First-principles data

Mg2MnPd6 [Pnma], (100) surface plane | DFT-r2SCAN | surface energy: 1.58 J/m2
Hf2Hg [I4/mmm] | DFT-r2SCAN | crystallographic density Dx: 14.35 g/cc | E_hull (compound itself excluded from the hull): -37 meV/atom | E_coh: 4.56 eV atom⁻¹ | electronic density of states at the Fermi level N(EF): 0.70 per eV per atom
cesium tribromide [Pnma] | r²SCAN, averaged at 300 K, over all directions | mean hole effective mass mh*: 3.53 m_0
BaSrTi2O6 [P4/mmm], wavelength: 589 | DFT-HSE06 | HSE06 refractive index at 589 nm: 2.28 | birefringence at 589 nm from the HSE06 band structure: 0.003
HgZn2Te3 [Cc] | strained cells' levels (r²SCAN, without spin-orbit coupling) | deformation potential E_def of the valence band: 2.5 eV
chalcopyrite InGaP2 [I-42d], gap: HSE06, wavelength: 589, thickness: 500 | r²SCAN with independent particles and HSE06's gap, at long wavelengths | index of refraction n(λ → ∞) at the independent-particle level: 2.982 | static birefringence Δn (IPA): 0.019
SrNiPdBi2 [P2_1/m] | r²SCAN+rVV10 (remark: with spin-orbit coupling) | E_hull (compound itself excluded from the hull): 67 meV/atom
Bi2Sn3Te6 [R-3m] | r²SCAN+U | atomic volume: 34.2 Å^3/atom
magnesium hafnate [R-3] | DFT-r2SCAN | ΔEf: -3.41 eV atom⁻¹
Nb2WSi2 [P4/mbm] | DFT-r2SCAN | magnetization M: 0.00 Bohr magnetons per atom
La2Au3In5 [Cmc2_1] | DFT-r2SCAN | magnetization M: 0.00 Bohr magnetons per atom
Y2ZnO4 [C2/m] | r²SCANh | high-frequency relative permittivity: 3.61 | frequency of the lowest Γ-point optical mode: 57 cm⁻¹ | wavenumber of the highest vibrational mode at the Brillouin zone center with TO–LO splitting: 758 cm⁻¹
scheelite-type potassium pertechnetate | DFT-r2SCAN | shear modulus: 13 GPa | Young's modulus of elasticity: 33 GPa
BaInO3 [Pm-3m] | DFT-r2SCAN | crystallographic density Dx: 6.58 g/cc | E_hull (compound itself excluded from the hull): 140 meV/atom | E_coh: 4.60 eV atom⁻¹ | electronic density of states at the Fermi level N(EF): 0.61 per eV per atom
double perovskite strontium aluminum tantalate | DFT-r2SCAN | B0: 188 GPa
Al2SiO4F2 [Pnma], temperature: 300, mass of: Si, mass: 72.6 | Boltzmann equation in r²SCAN, with Si's mass set to 72.6 | relative coherence contribution to the lattice thermal conductivity at 300 K (BTE, r2SCAN, one element's mass changed): 2.62 % | four-phonon scattering fraction for heat-carrying modes at 300 K from the Boltzmann transport equation with r2SCAN and an altered atomic mass for one element: 2.1 % | mean free path Λ50 at which the normalized cumulative κ_lat reaches 0.5 (r²SCAN BTE, one element's mass modified, T = 300 K): 102.6 nm | BTE-calculated LTC along the a axis at 300 K using r2SCAN with one element assigned a different mass: 26.78 W m⁻¹ K⁻¹ | r2SCAN lattice thermal conductivity κ_lat in the b direction at 300 K from the Boltzmann transport equation with one element's mass altered: 23.21 W m⁻¹ K⁻¹ | phonon thermal conductivity in the c direction at 300 K from the BTE with r2SCAN force constants and one element assigned a different mass: 26.33 W m⁻¹ K⁻¹
ordered Cd0.75Zn0.25Se [P-43m] | HSEsol | magnetization M: 0.00 Bohr magnetons per atom
ordered Mg0.8Zn0.2Se [R3m] | r²SCAN+rVV10 | shear modulus: 19 GPa | Young's modulus of elasticity: 50 GPa
In3Se4 [Fd-3m] | DFT-r2SCAN | crystallographic density Dx: 5.65 g/cc | E_hull (compound itself excluded from the hull): 68 meV/atom | E_coh: 3.09 eV atom⁻¹ | electronic density of states at the Fermi level N(EF): 0.31 per eV per atom
ordered ZnSe0.8S0.2 [I-4] | r²SCAN+rVV10 with the gap of HSE06, with independent particles | largest principal refractive index in the long-wavelength limit: 2.43 | oscillator energy in the single-oscillator model of refractive index dispersion: 6.2 eV
CaTm2O4 [Pnma] | r²SCAN, of the electrons alone, at long wavelengths | refractive index anisotropy (Δn): 0.050 | refr. index: 1.967
Al3BP4 [P-43m] | DFT-r2SCAN | atomic volume: 18.2 Å^3/atom
LiTiGa6 [P4/mmm], (100) surface | DFT-r2SCAN | surface energy: 0.87 J/m2
ZrBi [Cmcm] | vdW-DF3-opt2 | ΔEf: -0.42 eV atom⁻¹